crystal & symmetry & case & theory & remark & result \\
\hline
gaseous Fe(CO)3(PF3) & - & name: tricarbonyl(trifluorophosphine)iron & B2GP-PLYP-D3(BJ)//ωB97X-D3(BJ) & not checked against measurements; a ground state's spin is unsure; spin-contaminated & IP_vert 8.76 eV; adiabatic ionization energy 7.84 eV; adiabatic electron affinity (EA_a) 2.32 eV \\
a-In-Zn-O (cation ratio In:Zn = 1:2) & - & O atom (bonded to 3 In; 2.86 Å from the defect) at an O vacancy holding two H (charge 0; as two H on metals; the missing O was bonded to 2 In and 2 Zn; nearest metals Zn at 1.9 Å, In at 2.4 Å, Zn at 2.6 Å, In at 2.8 Å and Zn at 3.0 Å) & HSE06 on r2SCAN geometries & such values missed their lab check; a learned potential made the glass & NQCC C_Q for ¹⁷O 5.27 MHz \\
amorphous In-Zn oxide (In:Zn = 1:1) & - & Zn atom (bonded to 4 O; 3.10 Å from the defect) at interstitial H (charge -1; as H on metal; nearest metals In at 1.8 Å, Zn at 2.6 Å, In at 3.1 Å, Zn at 3.1 Å and Zn at 3.1 Å) & r²SCAN & not checked against measurements; a learned potential made the glass; usually not the lowest form at this charge; without the cell's charged background, about 0.2 eV higher per unit of positive charge; with the core hole its sign may differ & Zn 1s binding energy shift in the initial-state approximation, relative to the Zn mean in the pristine film -0.25 eV; initial-state chemical shift of the Zn 1s XPS binding energy from the same atom's defect-free value -0.01 eV \\
a-In-Zn-O (cation ratio In:Zn = 1:5) & - & O atom (bonded to 4 Zn; 3.46 Å from the defect) at interstitial H (charge -1; as H on metal; nearest metals Zn at 1.7 Å, Zn at 1.7 Å, Zn at 1.9 Å, Zn at 3.1 Å and Zn at 3.2 Å) & r²SCAN & not checked against measurements; a learned potential made the glass; usually not the lowest form at this charge; without the cell's charged background, about 0.2 eV higher per unit of positive charge; with the core hole its sign may differ & O 1s binding energy shift in the initial-state approximation, relative to the O mean in the pristine film 0.00 eV; initial-state chemical shift of the O 1s XPS binding energy from the same atom's defect-free value 0.36 eV \\
platinum & Fm-3m, cubic & (7 -1 1) face, vicinal to (100), no surface reconstruction & LDA on rescaled PBEsol geometries & not checked against measurements & electron work function 5.97 eV \\
Ag & Fm-3m & Sb on Ag's site & RPBE on r2SCAN geometries & not checked against measurements & solution energy of Sb relative to bulk Sb 0.27 eV \\
the gas-phase protolysis Si(CH3)3(N(CH3)2) + CH3SH → Si(CH3)2(N(CH3)2)(SCH3) + CH4 & - & - & r2SCAN-D4//ωB97X-D3(BJ) & the same calculation in ωB97M-V missed its lab check on activation energies & enthalpy of the singlet transition state relative to the separated reactants at 298 K 180.1 kJ mol⁻¹ \\
non-crystalline In–Ga–Zn oxide with [In]:[Ga]:[Zn] = 4:1:1 & - & O atom (neighbours In at 2.04 Å (which has 6 O), In at 2.07 Å (5 O), In at 2.18 Å (6 O)), undefected host, quenched structure no. 6 & r2SCAN ΔSCF & not checked against measurements; a learned potential made the glass & ΔBE(O 1s) relative to the O mean in the defect-free film -0.32 eV \\
non-crystalline In–Ga–Zn oxide with [In]:[Ga]:[Zn] = 2:3:1 & - & O atom (bonded to 2 Ga and 1 Zn; 2.65 Å from the defect) at an O vacancy (charge +2; the missing O was bonded to 1 In and 2 Ga; nearest metals Ga at 1.9 Å, In at 2.0 Å, Ga at 2.2 Å, In at 2.9 Å and Ga at 3.6 Å) & HSE06 on r2SCAN geometries & such values missed their lab check; a learned potential made the glass; includes a lasting rearrangement of the glass & NQCC C_Q for ¹⁷O 5.69 MHz \\
bare Nb(110) surface & - & surface Nb atom (bonded to 10 Nb, and to Mo and 2 Cl of the adsorbate; level with the adsorbate-free surface's top heavy atom; one of 4 alike) beside the adsorbed product of the step MoCl5 → MoCl4* + Cl*, coverage 0.81 × 10¹⁴ cm⁻² & PBEsol ΔSCF on r2SCAN+rVV10 geometries & its lab check passed, but had no case like this; the product may have lower forms & Nb 3d5/2 BE (vs. E_F, one-point calibration to experiment) 202.75 eV; Nb 3d5/2 CLS relative to the substrate component 0.48 eV \\
a free-standing (110) film of 6 cation layers cut from rutile (P42/mnm) GeO2 & - & 2×1 cell, bare, doped with 2 Al for Ge and 1 O vacancy per 36 Å² cell, dopants in the second cation layer & LDA on r2SCAN+rVV10 geometries & not checked against measurements & solution energy (taking up corundum and giving off rutile GeO2) 0.693 eV per Al; change in E_vac(dopant side) − E_vac(far side) due to doping -2.02 eV \\
ScAl & Pm-3m, cubic & isolated 3.1 nm thick (110) slab, number of atomic layers: 13, T: 300 K, transport axis: [1-10] & RPBE on rescaled r2SCAN geometries & not checked against measurements & ballistic electrical conductance per unit width with a rigid -0.2 eV shift of the Fermi level 15.6 G₀/nm; ballistic electrical conductance per unit width with a rigid -0.1 eV shift of the Fermi level 15.1 G₀/nm; ballistic electrical conductance per unit width with a rigid +0.1 eV shift of the Fermi level 15.1 G₀/nm; ballistic electrical conductance per unit width with a rigid +0.2 eV shift of the Fermi level 17.0 G₀/nm \\
O vacancy with 2 La substituting for 2 neighboring Hf near the a-HfO2/a-SiO2 interface & - & a-HfO2 side of interface 1, d = 5.5 Å & HSE & one site in one model; this method missed its lab check & isotropic 177Hf hyperfine splitting constant of the atom bearing the most spin density, in the -1 charge state 63.1 MHz \\
BN & F-43m & C on B's site next to S on N's site, charge +1, spin 1/2, about C3v symmetry, nucleus: B with 4 N at 1.54 to 1.56 Å, 2.28 Å from the atom with the most spin, mean of 3 alike & r2SCAN on HSE06 geometries & - & boron-11 quadrupole coupling constant (QCC) 0.39 MHz; Voronoi spin population of the atom 0.014 electrons \\
EtSH adsorbed on amorphous Ta2O5 with 4.7 OH per nm² & - & molecular adsorption, coverage 0.79 nm⁻² & RPBE-D3//r2SCAN+rVV10 & not checked against measurements; one small patch, and a learned potential made the glass; the surface is metastable, as it has a lower form & E_slab+ads − E_slab − E_ads,free -0.82 eV \\
antipolar Pbca Hf0.5Zr0.5O2 (100) slab in vacuum (6 cation layers) & - & indices in the a, b, c = 10.0, 5.2, 5.1 Å setting, Hf/Zr alternating plane by plane, after adsorption of 1 HCl per side per 27 Å² cell & HSE06 on r2SCAN+rVV10 geometries & not checked against measurements; the bare film is only metastable & ΔE per adsorbed HCl with respect to the clean film (negative when adsorption is favored) -1.862 eV \\
a-In-Zn-O (cation ratio In:Zn = 2:1) & - & In atom (bonded to 5 O; 3.74 Å from the defect) at an O vacancy holding two H (charge 0; as two H on metals; the missing O was bonded to 1 In and 2 Zn; nearest metals Zn at 2.0 Å, In at 2.1 Å, Zn at 2.3 Å, In at 3.4 Å and In at 3.4 Å) & LAK on r2SCAN geometries & such values missed their lab check, which had only other elements; a learned potential made the glass & C_Q(¹¹⁵In) -251 MHz \\
α-AlF3(01-12) at its fivefold site & - & ligand transfer F* + SiCl4 → Cl* + SiFCl3, which hands Cl to a top Al atom (originally bonded to 5 F; already with 2 Cl in place of as many F), 1.92 nm² cell & r2SCAN+rVV10 & other bonds change too & Bader charge of the reacting Al atom at the transition state 2.62 e; Bader charge of the reacting F atom at the transition state -0.91 e; Bader charge of the reacting Si atom at the transition state 3.02 e; Bader charge of the reacting Cl atom at the transition state -0.74 e \\
anatase TiO2 with 1 Er for Ti and 1 Ta for Ti in 16 formula units & - & lowest arrangement found, stress-free, space group P1 & r2SCAN+rVV10 & not checked against measurements & maximum deviation of oxygen from its ideal crystallographic position 0.23 Å \\
polar Pca2₁ phase of Hf0.5Zr0.5O2 with 3.12 cat.% Zn and compensating vacancies on 1.56% of O sites & - & (111) film, -2% biaxial strain, Zr16Hf15ZnO63 SQS cell, homogeneous polarization switching with polar and spacer layers interchanged & HSE06 on r2SCAN+rVV10 geometries & - & calculated band gap (at the transition state) 5.35 eV \\
α-cristobalite SiO2(101) with 4.9 single silanols per nm² & - & band of the O-H stretch of weakly hydrogen-bonded OH bonded to Si (2 modes per cell) at the reacting site before the step O-HfCl3* + N2H4 → O-HfCl2(NHNH2)* + HCl (earlier: HfCl4 binds at O-H and loses Cl as HCl), 1.6 nm² cell & rev-vdW-DF2 & - & mean internuclear distance r of the bonds taking part in the stretch 0.974 Å \\
InGaZnO4 & P2/m & Si on Ga's site next to a vacancy of Ga, with its cations ordered, net spin 1 μB at charge +1 and 0 μB at charge 0 & HSE & one charge is never the lowest (negative U) & (+1/0) donor level above the valence band 1.61 eV; (+1/0) donor level below the conduction band 1.40 eV \\
pristine Ru(0001) & - & band of the Co-C stretch of C bonded to Co, O and three Ru (one mode per cell) at the reacting site after the step CoCp(CO)2 → Co(C5H5)(CO)* + CO*, slab model with a cell area of 1.0 nm² & r2SCAN+rVV10 & such values missed their lab check in r2SCAN+rVV10; the product may have lower forms & wave number (harmonic) 563 1/cm; harmonic wavenumber with deuterium substituted for hydrogen 560 1/cm \\
amorphous HfO2 with 6.7 F atoms/nm² & - & surface Hf atom (bonded to 3 F and 3 O, and to Cl of the adsorbate; 2.6 Å below the adsorbate-free surface's top heavy atom) beside intact adsorbed TiCl4, coverage 0.84 × 10¹⁴ cm⁻² & r2SCAN+rVV10 & one small patch, and a learned potential made the glass; the surface is metastable, as it has a lower form; a bond of the surface opens & distance from Hf to its nearest bonded F neighbour 1.91 Å; longest Hf–F bond 2.40 Å; distance from Hf to its nearest bonded O neighbour 1.98 Å; longest Hf–O bond 2.10 Å; distance from surface Hf to the bonded Cl atom of the adsorbate 2.89 Å \\
the intermediate in the aqueous oxidation of the Si-Si bond of SiH2(NH2)-SiH3 (a cluster model of silicon-rich nitride) by peracetic acid & - & 3 further explicit waters, etchant at 1 mol/L, multistep oxidation; at this point: adduct & ωB97M-V/SMD//B3LYP-D4 & - & Si(central)–Si(leaving) Wiberg index 0.96; IAO net charge q(Si) of the central atom 0.80 e; intrinsic atomic orbital (IAO) charge of the departing silicon 0.33 e; bond order (Wiberg) of the new Si–O linkage 0.46 \\
rutile titanium dioxide & P4_2/mnm, tetragonal & palladium dopant on a titanium site, charge +2, spin 1, about Cs symmetry, nucleus: O with 1 Pd at 1.94 Å and 2 Ti at 2.14 to 2.18 Å, with the most spin, mean of 2 alike & HSE & a lower, rearranged state exists & ¹⁷O principal hyperfine coupling constant (smallest in magnitude) 31.7 MHz; oxygen-17 hyperfine interaction tensor eigenvalue with the middle absolute value 37.0 MHz; ¹⁷O principal hyperfine coupling constant (largest in magnitude) -151 MHz; core-polarisation term of the isotropic ¹⁷O HFCC 55.3 MHz \\
LiF (100) & - & ligand transfer F* + ZrCl4 → Cl* + ZrFCl3, which hands Cl to a top Li atom (originally bonded to 5 F), in-plane supercell area: 1.18 nm2 & HSE06-D3(BJ)//r2SCAN+rVV10 & r2SCAN+rVV10 missed its lab check on barriers; no saddle was found & activation barrier relative to the adsorbed state 1.27 eV \\
polar orthorhombic Hf0.5Zr0.5O2(111) thin film (space group Pca2_1) with platinum (111) top and bottom electrodes shorted together & - & 6 cation planes thick, ordered alloy, fcc Pt strained to fit the film, abrupt single-domain model, polarization counted from cubic fluorite, with 1/2 H added for each outermost cation at its top interface, polarized away from the top interface & TASK on r2SCAN+rVV10 geometries & not checked against measurements & E_⊥ in the film (normal to the film plane, negative if opposing P) 1.9 MV/cm \\
corundum (alumina) & - & bismuth dopant on an aluminum site, spin-polarized, total moment 1 μB at charge state -1 and 0 μB at charge state -2 & HISS & this method missed its lab check & (-1/-2) double acceptor level above the valence band 7.94 eV; (-1/-2) double acceptor level below the conduction band 1.51 eV \\
the reaction Ni(Me-amd)2(g) + 4 SiH3Cl(g) → NiSi2(s) + 2 CH3NC(CH3)NCH2(g) + 2 SiCl2(g) + 7 H2(g) & - & Me-amd: N,N'-dimethylacetamidinate & ωB97M-V with measured sublimation enthalpies and rev-vdW-DF2's formation energy of the solid & this method missed its lab check & ΔH_rxn(298 K) 2.77 eV \\
hexagonal gallium nitride & - & iron dopant on a gallium site next to a beryllium interstitial defect, charge +2, spin 5/2, about Cs symmetry, nucleus: N with 1 Fe at 1.95 Å and 3 Ga at 1.95 to 1.96 Å, 1.95 Å from the atom with the most spin, mean of 2 alike & r2SCAN on HSE06 geometries & in a test radical the isotropic part was over 25% off the all-electron value & isotropic part of the nitrogen-14 hyperfine tensor 6.17 MHz; ¹⁴N anisotropic hyperfine constant b (A∥ = a + 2b) 1.08 MHz \\
a-In-Ga-O (cation ratio In:Ga = 1:5) & - & Ga atom (bonded to 4 O; 3.67 Å from the defect) at an O vacancy holding two H (charge +2; as one H on metal and a hydroxyl; the missing O was bonded to 1 In and 2 Ga; nearest metals Ga at 1.8 Å, Ga at 1.9 Å, In at 2.5 Å, Ga at 3.2 Å and Ga at 3.6 Å) & r²SCAN & not checked against measurements; a learned potential made the glass; without the cell's charged background, about 0.2 eV higher per unit of positive charge; with the core hole its sign may differ & Ga 1s binding energy shift in the initial-state approximation, relative to the Ga mean in the pristine film 0.10 eV; initial-state chemical shift of the Ga 1s XPS binding energy from the same atom's defect-free value 0.39 eV \\